Simulation summary

Q: What does r2SCAN give for C on Si's site next to F on C's site in 4H-SiC (P63mc) (4H polytype, charge -1, on the C site with 4 Si at 1.88 to 1.90 Å and the Si site with 4 C at 1.89 to 1.90 Å)?
A: The Bader charge on a single C atom at 1.3 Å from the defect centre is -0.28 e, the Bader charge on a single C atom at 1.7 Å from the defect centre is -2.03 e, the mean Bader charge per atom for 2 C atoms lying 2.1 Å from the defect center is -2.06 e, the net Bader charge of one silicon atom located 2.7 Å from the center of the defect, for the lower-valued of 2 kinds of site there is 2.68 e, the Si QTAIM charge (single atom, 2.7 Å from the defect centre, higher-valued of 2 site types there) is 2.85 e and the Bader charge on a single Si atom at 2.8 Å from the defect centre is 2.68 e.

Q: What does r²SCAN on r²SCAN+rVV10 geometries give for a C atom (in C4H13HfN2O; bonded to 3 H and N; one of 4 alike) of the adsorbed product of the step O-Hf(NMe2)3* + H2O → O-Hf(NMe2)2(OH)* + HNMe2 (earlier: Hf(NMe2)4 binds at O-H and loses NMe2 as HNMe2) on OH-terminated m-ZrO2(-111) (4.5 bridging OH nm⁻²) (adsorption density 0.75 nm⁻²) (remark: the product may have lower forms)?
A: The Bader atomic charge q(C) in the electronic ground state is 0.35 e, the C Bader charge (core-hole state, incl. hole charge) is -0.77 e, the ΔN_Bader of the adsorbate (core-hole state minus ground state, overestimates charge transfer) is 0.15 and the highest minus lowest initial-state C 1s core-level shift (CLS) among like atoms is 0.24 eV.

Task: estimate the r²SCAN on r²SCAN+rVV10 geometries result for a C atom (bonded to 3 H and In; C-In 2.24 Å; one of 2 alike) of intact adsorbed InMe3 on bare GaN(10-10) (coverage 1.01 per nm²) (remark: at best metastable, as a reacted form is lower).
Answer: Bader atomic charge q(C) in the electronic ground state -0.44 e, C Bader charge (core-hole state, incl. hole charge) -1.24 e and ΔN_Bader of the adsorbate (core-hole state minus ground state, overestimates charge transfer) 0.19

Q: What does r²SCAN on r²SCAN+rVV10 geometries give for a C atom (in CH3; bonded to 3 H, and to 3 Co of the surface) of reacted SiMe3(NHSiMe3) (split into C5H16NSi2 (on Co) and CH3 (on Co)) on bare Co(0001) (coverage 0.68 per nm²) (remark: other products may be lower)?
A: The Bader atomic charge q(C) in the electronic ground state is -0.52 e, the C Bader charge (core-hole state, incl. hole charge) is -1.23 e and the ΔN_Bader of the adsorbate (core-hole state minus ground state, overestimates charge transfer) is 0.63.

Q: What does r²SCAN on r²SCAN+rVV10 geometries give for a C atom (bonded to 2 H and C, and to Ta of the surface; one of 2 alike) of intact adsorbed C2H4 on TaN(100) (cubic, clean, distorted) (adsorption density 0.65 nm⁻²) (remark: the thin slab distorts; the surface is metastable, as it has a lower form)?
A: The Bader atomic charge q(C) in the electronic ground state is -0.33 e, the C Bader charge (core-hole state, incl. hole charge) is -1.14 e and the ΔN_Bader of the adsorbate (core-hole state minus ground state, overestimates charge transfer) is 0.59.

Q: What does r²SCAN on r²SCAN+rVV10 geometries give for a C atom (bonded to 3 H and N) of intact adsorbed HNEtMe on hydroxylated m-HfO2(-111) slab with 2.3 singly coordinated and 2.3 bridge-bonded OH groups per nm² of surface (adsorption density 0.76 nm⁻²)?
A: The Bader atomic charge q(C) in the electronic ground state is 0.34 e, the C Bader charge (core-hole state, incl. hole charge) is -0.76 e and the ΔN_Bader of the adsorbate (core-hole state minus ground state, overestimates charge transfer) is 0.12.